- CoRu<sub>4</sub>Hf<sub>5</sub> (space group #123), (110) surface, 6.8 Å thick film: r²SCAN mean distance to the nearest neighbour 2.709 Å, distance between the film's outermost nuclei 4.566 Å, shortest distance between two atoms 2.553 Å
- Sn<sub>2</sub>Si<sub>3</sub>GeSe<sub>12</sub> (space group #1): PET-MAD-S 1.6+D3(BJ) (machine-learned potential) shear modulus (Hill average) 15.66 GPa, Young's modulus (Hill average) 38.90 GPa, highest zone-centre vibration of the computed cell 458.2 cm⁻¹, energy of mixing from SnGe2Se6 and SnSi2Se6 in the C2/c structure -0.385 meV/atom, Poisson's ratio (Hill average) 0.242, longitudinal speed of sound in a polycrystal 3.173 km/s
- MoWNbS<sub>6</sub> (space group #156), Ta replacing Nb (Ta<sub>Nb</sub>), 1 in every 4 substituted: GFN1-xTB (tight binding) (remark: doubtful: the cells may differ in a second way, such as a distortion that only some of them made, so their differences needn't come from the stated change) density of states within about 0.4 eV of the Fermi level 0.324 states/eV per atom
- La<sub>5</sub>PAs<sub>4</sub> (space group #71), (100) surface, 4.3 Å thick film: GGA-PBEsol ionization potential 3.52 eV
- InScSe<sub>2</sub> (space group #160), (11-20) surface, 5.7 Å thick film: MVS ionization potential 5.05 eV
- In<sub>4</sub>PN<sub>3</sub> (space group #186): r²SCAN energy of mixing from InN and InP in the P63mc structure 90.66 meV/atom
- Ta<sub>3</sub>ZrC<sub>4</sub> (space group #139), neutral missing Ta atom (v<sub>Ta</sub>) (site 2 of 2), cell size N<sub>atoms</sub> = 32: GGA-PBEsol density of states within about 0.4 eV of the Fermi level 0.254 states/eV per atom
- Al<sub>4</sub>InAsSb<sub>4</sub> (space group #160), Pb replacing In (Pb<sub>In</sub>), 1 in every 4 substituted: r²SCAN calculated gap between filled and empty levels 0.000 eV
- Bi4Si3O12 (space group I-43d), Cd substituting for Si, 1 in 6: GGA-PBEsol (remark: doubtful) net spin moment of the cell 0.363 μB, largest spin moment on one atom 0.019 μB
- Mn2Au3Al (space group P4mm), Pt substituting for Au (next to 4 Al, 1 Au and 5 Mn), 1 in 12: GGA-PBEsol substitution energy -1.05 eV
- Ru<sub>5</sub>NbTi<sub>4</sub> (space group #123): GGA-PBEsol formation energy -0.65 eV per atom
- InB<sub>2</sub>P<sub>2</sub>As (space group #156): GGA-PBEsol lowest optical phonon at the zone centre (negative if imaginary) 58.32 cm⁻¹
- Ca2Pd3AgSb4 (space group P-4m2), neutral Ca vacancy, 30-atom cell, from the pure elements: GGA-PBEsol formation energy 3.29 eV
- Sc<sub>4</sub>S (space group #166), Se replacing S (Se<sub>S</sub>), 1 in every 7 substituted: r2SCAN+SOC density of states within about 0.4 eV of the Fermi level 1.263 states/eV per atom
- GaInPAs (space group #160), neutral missing As atom (v<sub>As</sub>) (site 2 of 4), 48-atom host supercell, chemical potentials taken from the elemental phases: r²SCAN (remark: doubtful) formation energy 2.40 eV
- Al<sub>2</sub>Ag<sub>2</sub>S<sub>3</sub>Te (space group #5): r²SCAN formation energy -0.77 eV per atom
- MoVF<sub>6</sub> (space group #148): GGA-PBEsol formation energy -2.51 eV per atom
- hafnium(IV) selenide (HfSe<sub>2</sub>) (space group #29): rev-vdW-DF2 mean electron effective mass 0.67 electron masses
- ordered Cs₀.₇₅Rb₀.₂₅Br (space group I4/mmm, No. 139), substitutional potassium impurity at the rubidium site, site fraction 1/5: optB88-vdW (remark: doubtful: it includes the strain energy of another functional's geometry) substitution energy 0.11 eV
- GeSiO<sub>4</sub> (space group #47): GW (G0W0 from HSE06) calculated band gap 6.69 eV
- ScGe<sub>2</sub>TaO<sub>8</sub> (space group #82), Nb replacing Ta (Nb<sub>Ta</sub>), 1 in every 4 substituted: HSE substitution energy 0.83 eV
- SnZrS<sub>2</sub>Se<sub>2</sub>, Al replacing Sn (Al<sub>Sn</sub>) in a sheet, with 25% aluminum and -0.5% equibiaxial strain in the sheet plane: r²SCAN density of states within about 0.4 eV of the Fermi level 0.315 states/eV per atom
- V3Ga2, (100) film, about 10 Å thick, with In for the outermost Ga: r²SCAN density of states within about 0.2 eV of the Fermi level 0.789 states/eV per atom
- calcium metavanadate (CaV<sub>2</sub>O<sub>6</sub>) (space group #15), (001) surface, 11.1 Å thick film: WC ionization potential 6.72 eV
- SrAu4Sn (space group F-43m), Ba substituting for Sr, 1 in 4: MACE-MPA-0 (machine-learned potential) substitution energy 0.28 eV
- Bi<sub>2</sub>Ni (space group #205), (110) surface, 9.2 Å thick film: HSE (remark: doubtful: it includes the strain energy of another functional's geometry) surface energy 0.53 J/m²
- TlSbTeO<sub>6</sub> (space group #149), (11-20) surface, 5.3 Å thick film: HSE calculated smallest direct gap 3.903 eV
- AgCo<sub>2</sub>Ir (space group #166): PET-OMat-S (machine-learned potential) shear modulus (Hill average) 73.10 GPa, Young's modulus (Hill average) 191.9 GPa, elastic constant C11 348.3 GPa, elastic constant C12 129.5 GPa, elastic constant C13 86.12 GPa, elastic constant C33 263.1 GPa
- AlZn<sub>2</sub>Ba (space group #160), (11-20) surface, 4.3 Å thick film: GGA-PBEsol calculated band gap 0.00 eV
- W<sub>3</sub>NbS<sub>7</sub>Te (space group #156), P replacing S (P<sub>S</sub>) (site 4 of 7), 1 in every 21 substituted: r2SCAN+D3(BJ)-ATM+SOC (remark: doubtful: it includes the strain energy of another functional's geometry) substitution energy 1.69 eV
- IrRu<sub>3</sub> (space group #194): DFT-LDA density of states within about 0.4 eV of the Fermi level 0.843 states/eV per atom
- Sn<sub>3</sub>Ge<sub>3</sub>Si<sub>8</sub> (space group #160), H replacing Ge (H<sub>Ge</sub>) (site 3 of 3), 1 in every 9 substituted: HSE substitution energy 2.35 eV